[PBEsol ΔSCF on r2SCAN+rVV10 geometries] Si(100)-(2×1), with one H on each dimer atom, O atom (bonded to 2 Si of the surface; accepting an H bond from O) of reacted H2O2 (split into O (on Si) and H2O (with no bond to the surface)), coverage 0.85 per nm² (remark: other products may be lower): BE(O 1s) relative to E_vac of the surface prior to adsorption (single-line experimental calibration) = 536.23 eV
[transition-state theory on r2SCAN+rVV10] pristine TiN(100), TiCl4 adsorbed on a full inhibitor layer of bis(dimethylamino)dimethylsilane (bound by SiMe2(NMe2)2 → SiC4H12N* + C2H6N*; 1.1 per nm²), less one molecule per cell,, 1.78 nm² supercell (remark: not checked against measurements; its electronic state is in doubt; with estimated vibrations): Arrhenius parameter Ea of molecular desorption at 250 °C = 4.45 eV, log10 of the prefactor of molecular desorption in s⁻¹ at 250 °C = 18.2, log10[k_des,mol (s⁻¹)] at 150 °C = -34.8, log10[k_des,mol (s⁻¹)] at 250 °C = -24.7, log10[k_des,mol (s⁻¹)] at 350 °C = -17.8
[r2SCAN] monolayer In2Se3 with the α-In2Se3-type structure, at +4% biaxial strain, in a form that is polar, but stacked as AbBaC, on the polar form's lattice (remark: not checked against measurements): ΔE relative to the polar phase = 3.08 meV per 5-atom cell
[r2SCAN+rVV10] GaCl on hydroxylated α-cristobalite SiO2(101) with 4.9 Q3 silanols per nm², non-dissociative adsorption, θ = 0.61 nm⁻² (remark: this method missed its lab check): ΔE_ads (negative means binding) = -0.70 eV
[BEEF-vdW on rescaled rev-vdW-DF2 geometries] C replacing one Si atom at a depth of 3.1 Å in Ni-terminated δ-Ni2Si(100), lattice parameters b < a < c (remark: the same calculation in rev-vdW-DF2 missed its lab check on pure metals; the clean slab may be magnetic): substitution energy of C for Si (C referenced to gas-phase CH4 minus 2 H2, Si to solid Si) = 4.45 eV
[r2SCAN+rVV10] isolated slab with 3 metal-atom layers built from bulk ferroelectric Pca21 Hf0.5Zr0.5O2 in the (111) orientation, polar axis: c, ordering: alternate Hf/Zr planes, positive face: F⁻ added, negative face: O → F, count on each face: 1 per 45 Å² cell (remark: not checked against measurements): percentage change from bulk in the separation of cation layers 1 and 2 (labelled from the positively polarised face) = 0.3 %, percentage change from bulk in the separation of cation layers 2 and 3 (labelled from the positively polarised face) = -0.5 %
[PBEsol on r2SCAN+rVV10 geometries] La substituting for Zr paired with an O vacancy at the 180° domain wall on (010) in polar orthorhombic (Pca2₁) ZrO2, opposite sign of tetragonal distortion in the two domains, no polar-layer offset, local Pbca structure, defect of charge +1 at fractional coordinates (0, 0, 0) and (0.25, -0.25, 0.25) of the paraelectric parent, 3-coordinated oxygen site, wall area 54 Å² per defect, oxygen crosses the cation plane as the wall moves (remark: not checked against measurements; the defect's form is only metastable; uncorrected for its images' field, which can attract the wall): activation energy for the domain wall to step through the defect (easier direction) = 0.640 eV, ΔE‡ of the domain-wall step through the defect, harder direction = 0.794 eV, maximum cumulative energy rise as the domain wall passes the defect, easier direction = 0.797 eV, highest overall energy barrier for domain-wall motion past the defect in the harder direction = 0.863 eV
[PBE0-D3(BJ)] gaseous VCl3I: magnitude of the dipole moment = 0.55 D, E_HOMO = -7.76 eV, computed HOMO–LUMO gap = 3.02 eV, zero-point vibrational energy = 13.2 kJ mol⁻¹, standard molar entropy at 298 K = 391 J/(mol K), harmonic frequency of the strongest IR band = 483 cm^-1
[r2SCAN] w-GaN:Sb with Sb at 25% of cation sites, zero pressure, one Ga36Sb12N48 SQS, single-domain state (remark: not checked against measurements): 31 component of the piezoelectric stress tensor e = 0.34 C m⁻², 15 component of the piezoelectric stress tensor e = -0.37 C m⁻², clamped-film piezoelectric coefficient e31,f = 0.45 C m⁻²
[RPBE//r2SCAN+rVV10] bare HfO2(001) (monoclinic, rearranged, 11.4 O replaced per nm², 2 F added per O removed), 1.05 nm² surface cell (remark: a rebuilt layer, which a real surface needn't reach): vacuum level shift relative to the unmodified surface, referenced to the electrostatic potential deep in the slab = -0.42 eV
[r2SCAN + a Boltzmann size-effect model] Al2RhLi [Fm-3m], monocrystalline with (111) top facet, current flow along [10-1], zero surface specularity (remark: not checked against measurements; its bulk resistivity comes from a calculation that missed its lab check): ρ(295 K) of a square wire, w = h = 5 nm = 25.5 μΩ cm, ρ(295 K) of a square wire, w = h = 10 nm = 16.9 μΩ cm, ρ(295 K) of a square wire, w = h = 20 nm = 12.6 μΩ cm
[optB88-vdW//PBE0-D3(BJ)] gas-phase reaction Ir(MeCp)(cod) → Ir(MeCp) + cod, cod: 1,5-cyclooctadiene (remark: not checked against measurements): molar reaction enthalpy at 298 K = 478.4 kJ mol⁻¹